Ba$_{2}$LuO$_{3}$F [P4/nmm, no. 129]; SevenNet-l3i5+D3(BJ) (machine-learned potential) (remark: without LO-TO splitting); highest Γ-point phonon frequency: 571 cm⁻¹